Calculated properties

With PBEsol0, we obtain for SnCdSc2O6 in P-6m2 a computed electronic band gap of 0.59 eV.